URuGa (P-62m), +2.25% uniaxial strain along [0001] by PET-OMat-S (machine-learned potential) -> volume 18 Å³ per atom